Computed values

Cr5O9 [P-1] was studied in r²SCAN+U, where its chromium 3d occupation number per atom equals 4.0, its occupied Cr 3d band center relative to the Fermi level equals -3.27 eV, its oxygen 2p occupation number per atom equals 4.9 and its occupied O 2p band center relative to the Fermi level equals -4.12 eV.